We ran HSE06 on the thallium lutetium scandium oxide TlLu6Sc5O18 (space group No. 14) and found that its theoretical E_gap is 5.0 eV.